Crystal  Symmetry  Case  Method  Distance from Cd to its farthest first-shell neighbor [Å]  (V − V$_{0}$)/V$_{0}$ [%]
Ni$_{4}$Cd$_{3}$Ge$_{3}$  No. 10  20 GPa  DFT-PBEsol  2.997  -11.40